{"compound": "NaAcPb₂Se₂S₂", "space_group": "Imm2", "method": "HSE06 hybrid DFT", "enthalpy of mixing ΔH_mix from the I-4m2 end members NaAcPb₂S₄ and NaAcPb₂Se₄ [meV/atom]": 6.985}
{"compound": "NaAcPb₂SeS₃", "space_group": "Imm2", "method": "HSE06 hybrid DFT", "enthalpy of mixing ΔH_mix from the I-4m2 end members NaAcPb₂S₄ and NaAcPb₂Se₄ [meV/atom]": 16.34}